Computed values

Compound & Case & Theory & Remark & Result \\
\hline
β-Si$_{3}$N$_{4}$ & vanadium atom occupying a Si lattice site, ground-state structure at each charge state q & DFT-r2SCAN & the supercell may bias an open shell's anisotropy; not checked against measurements & lowest principal value of the elastic dipole (positive if it expands the crystal) (charge -1, Fermi level at the valence band top) 8.2 eV; middle principal value of the elastic dipole (positive if it expands the crystal) (charge -1, Fermi level at the valence band top) 15.2 eV; highest principal value of the elastic dipole (positive if it expands the crystal) (charge -1, Fermi level at the valence band top) 17.2 eV \\
aqueous SiH$_{2}$(OH)-SnH$_{3}$ + F⁻ reaction (Si–Sn cleavage, SiGeSn cluster model) & 3 extra explicit H2O, [etchant] = 1 M, direct route, no adduct & r2SCAN-D4/SMD//B3LYP-D4 & this method missed its lab check; a lower path may exist & Gibbs energy barrier at 25 °C (largest rise from the reactants or any minimum reached first) 42.6 kJ/mol; log10 of the Eyring rate per bond in s⁻¹ (25 °C, 1 mol/L of etchant) 5.3 \\